Sc5Au (C2/m) by r2SCAN meta-GGA => average Bader volume of Sc 19.6 Å³, average Bader volume of Au 34.8 Å³
Cu2SiO3 (Cmc21) by r2SCAN meta-GGA => average Bader volume of Cu 13.1 Å³, average Bader volume of Si 2.8 Å³, average Bader volume of O 14.2 Å³
LaAg(SO4)2 (P-1) by r2SCAN meta-GGA => average Bader volume of Ag 18.1 Å³, average Bader volume of La 17.6 Å³, average Bader volume of S 3.5 Å³, average Bader volume of O 13.9 Å³
Mn6Ge5 (C2/m) by r2SCAN meta-GGA => average Bader volume of Mn 12.0 Å³, average Bader volume of Ge 18.4 Å³
ZnSb2O(PO4)2 (P212121) by r2SCAN meta-GGA => average Bader volume of Zn 9.7 Å³, average Bader volume of Sb 21.3 Å³, average Bader volume of P 2.8 Å³, average Bader volume of O 15.6 Å³
Ca2RhZn (P21/m) by r2SCAN meta-GGA => average Bader volume of Ca 15.7 Å³, average Bader volume of Rh 36.3 Å³, average Bader volume of Zn 28.1 Å³
Rh6Sn4B (P63/mmc) by r2SCAN meta-GGA => average Bader volume of Rh 17.2 Å³, average Bader volume of Sn 19.7 Å³, average Bader volume of B 5.9 Å³
Tl2CaNb2O7 (C2/m) by r2SCAN+rVV10 => average Bader volume of Tl 26.0 Å³, average Bader volume of Ca 12.2 Å³, average Bader volume of Nb 8.8 Å³, average Bader volume of O 13.4 Å³
La3PaS7 (Cmcm) by r2SCAN+rVV10 => average Bader volume of La 21.5 Å³, average Bader volume of Pa 18.8 Å³, average Bader volume of S 30.9 Å³
Cs2SnTe2Se (C2/m) by r2SCAN+rVV10 => average Bader volume of Cs 41.7 Å³, average Bader volume of Sn 24.1 Å³, average Bader volume of Te 57.8 Å³, average Bader volume of Se 42.3 Å³
WRu3 (P63/mmc) by r2SCAN meta-GGA => average Bader volume of W 13.2 Å³, average Bader volume of Ru 14.3 Å³
Na2Ni5O10 (P-1) by r2SCAN+U => average Bader volume of Na 9.0 Å³, average Bader volume of Ni 7.0 Å³, average Bader volume of O 13.4 Å³
MgNiGa6 (R-3m) by r2SCAN meta-GGA => average Bader volume of Mg 6.4 Å³, average Bader volume of Ni 15.7 Å³, average Bader volume of Ga 20.0 Å³
Ba2AgAl7 (P-4m2) by r2SCAN meta-GGA => average Bader volume of Ba 26.7 Å³, average Bader volume of Ag 27.4 Å³, average Bader volume of Al 22.2 Å³
K4BaF6 (R-3c) by r2SCAN meta-GGA => average Bader volume of K 21.0 Å³, average Bader volume of Ba 22.9 Å³, average Bader volume of F 19.2 Å³
C6H5F3N2OS (Pnma) by r2SCAN+rVV10 => average Bader volume of C 7.3 Å³, average Bader volume of H 5.2 Å³, average Bader volume of O 16.9 Å³, average Bader volume of N 11.8 Å³, average Bader volume of S 30.6 Å³, average Bader volume of F 15.3 Å³
Ba5(BO3)3(CN) (C2221) by r2SCAN meta-GGA => average Bader volume of Ba 24.3 Å³, average Bader volume of B 1.7 Å³, average Bader volume of C 15.5 Å³, average Bader volume of O 16.5 Å³, average Bader volume of N 18.6 Å³
K4PtP2S8 (P-1) by r2SCAN+rVV10 => average Bader volume of K 21.3 Å³, average Bader volume of Pt 22.2 Å³, average Bader volume of P 10.5 Å³, average Bader volume of S 31.6 Å³
ScRuIrAl (F-43m) by r2SCAN meta-GGA => average Bader volume of Sc 8.9 Å³, average Bader volume of Ru 20.2 Å³, average Bader volume of Ir 24.3 Å³, average Bader volume of Al 5.9 Å³
ScMgZn (P-62m) by r2SCAN meta-GGA => average Bader volume of Sc 14.0 Å³, average Bader volume of Mg 7.8 Å³, average Bader volume of Zn 37.4 Å³
Sc2Au8Al (Immm) by r2SCAN meta-GGA => average Bader volume of Sc 10.2 Å³, average Bader volume of Au 21.4 Å³, average Bader volume of Al 6.3 Å³
C21H21OP (R3) by r2SCAN+rVV10 => average Bader volume of C 11.3 Å³, average Bader volume of H 6.5 Å³, average Bader volume of P 5.3 Å³, average Bader volume of O 22.1 Å³
MnNi2 (C2/m) by r2SCAN meta-GGA => average Bader volume of Mn 10.6 Å³, average Bader volume of Ni 12.1 Å³
Sc2ZrRh5Si2 (P4/mbm) by r2SCAN meta-GGA => average Bader volume of Sc 10.6 Å³, average Bader volume of Zr 13.2 Å³, average Bader volume of Rh 20.2 Å³, average Bader volume of Si 11.1 Å³